DFT results

Task: estimate the HSE06 ΔSCF on r²SCAN geometries result for a Sc_Al-Y_Al pair in 2H-AlN (charge 0, atom: Y with 5 N at 2.16 to 2.99 Å, part of the defect) (remark: such values missed their lab check, which had only other elements).
Answer: Y 3d BE shift referenced to the yttrium-on-aluminum defect with charge 0 -0.03 eV

Q: What does HSE06 on r²SCAN+rVV10 geometries give for an isolated slab with 8 metal-atom layers built from bulk ferroelectric Pca21 Hf₀.₅Zr₀.₅O₂ in the (101) orientation (polar axis c, Hf and Zr in alternate planes, with 1 × (3 O replaced by 2 N) on each face per 37 Å² cell, faces named by its polarization as cut) (remark: not checked against measurements)?
A: The parent-crystal ΔE vs. bulk monoclinic (P21/c) is 66.5 meV per cation.